CeRu2Si2 (I4/mmm) was studied in r²SCAN, where its ε_2^inter(0.5 eV) equals 50, its ε_2^inter(0.75 eV) equals 36, its ε_2^inter(1 eV) equals 38, its ε_2^inter(1.25 eV) equals 21, its ε_2^inter(1.5 eV) equals 18 and its ε_2^inter(2 eV) equals 18.

CrMn₂Pb₂O₉ (P-1) was studied in r2SCAN+U, where its number of 6s electrons per lead atom in filled states equals 1.8, its normalized first moment of the occupied Pb 6s projected density of states about the VBM equals -5.50 eV, its number of 6p electrons per lead atom in filled states equals 0.8, its normalized first moment of the occupied Pb 6p projected density of states about the VBM equals -3.70 eV, its number of 3d electrons per manganese atom in filled states equals 4.8 and its normalized first moment of the occupied Mn 3d projected density of states about the VBM equals -4.13 eV.

Within r2SCAN+U, Ba2CrAmO6 (Fm-3m) is found to have a mean Bader basin volume V_Bader of Ba of 21.8 Å³, a mean Bader basin volume V_Bader of Cr of 7.8 Å³, a mean Bader basin volume V_Bader of Am of 13.7 Å³ and a mean Bader basin volume V_Bader of O of 12.7 Å³.

Within r²SCAN, NiAs-type MnAs is found to have a ρλ along the worst axis of 14.3 ×10⁻¹⁶ Ω m² and a current spin polarisation P of 51 %.